First-principles data

Compound  Space group  System  Method  Result
Ir2Ni  P-3m1  -  DFT (PBEsol)  atomic volume 13.0 Å³ per atom
monoclinic Pb2Cd2SSe3  #8  at p = 3 GPa  HSE06 hybrid DFT  d_max from S to its first coordination shell 2.960 angstrom; volume change -4.333 %